Simulation summary

Cs2GeF6 (Fm-3m, no. 225), (111) slab by r2SCAN → surface energy γ 0.12 J/m^2
bismuth nickel oxide BiNiO3 (P21/c, no. 14), (111) slab by r2SCAN → surface energy γ 1.01 J/m^2
calcium gallium sulfide CaGa2S4 (P21/c, no. 14), (111) slab by r2SCAN → surface energy γ 0.48 J/m^2
silver nickel fluoride Ag2NiF6 (P21/c, no. 14), (10-2) slab by r2SCAN → surface energy γ 0.44 J/m^2
aluminum tantalum oxide AlTaO4 (Pbcn, no. 60), (001) slab by r2SCAN → surface energy γ 1.34 J/m^2
rock salt LiCl (Fm-3m, no. 225), (210) slab by r2SCAN → surface energy γ 0.30 J/m^2
copper telluride Cu2Te3 (C2/m, no. 12), (113) slab by r2SCAN+rVV10 → surface energy γ 0.37 J/m^2
strontium manganese arsenide Sr4MnAs4 (P42/nmc, no. 137), (110) slab by r2SCAN → surface energy γ 0.45 J/m^2